Simulation summary

Q: What does AM05 give for a neutral Sc vacancy (10-fold site) in Sc3Si5 in P1 (32-atom cell, Si-rich) (remark: doubtful: it includes the strain energy of another functional's geometry)?
A: The formation energy is 2.0 eV.

Task: estimate the r2SCAN result for the (1 1 0) surface of Ta4WRu in P4/mmm (t_film = 4.5 Å).
Answer: mean distance to the nearest neighbour 2.584 Å, distance between the film's outermost nuclei 2.160 Å and shortest distance between two atoms 2.532 Å

Task: estimate the PBEsol result for C_Co (site 2 of 5) in FeCo9 in P-6m2 (11.1% C substitution).
Answer: density of states within about 0.4 eV of the Fermi level 1.031 states/eV per atom, spin polarisation near the Fermi level -31.23 %, net spin moment of the cell 13.23 μB and largest spin moment on one atom 2.288 μB

Q: What does HSE06+D3 give for InAl2Se3 in C2/m?
A: The mean distance from Al to its 4 nearest neighbours is 2.487 Å.

Q: What does vdW-DF2 give for Sc2AsPS8 in P1?
A: The mean electron effective mass is 1.09 electron masses.

Q: What does optB88-vdW give for the (010) surface of Zr2AlSi2 in C2/c (10.4 Å film) (remark: doubtful: it includes the strain energy of another functional's geometry)?
A: The surface energy is 1.8 J/m².

Task: estimate the HSE06 result for a nanosheet of tungsten ditelluride in P-6m2 (2-layer-thick film).
Answer: electron affinity 3.5 eV

Task: estimate the HSE06 result for Ge_Si in CaNi3Si2 in P6/mmm (site fraction 1/12).
Answer: density of states within about 0.4 eV of the Fermi level 0.419 states/eV per atom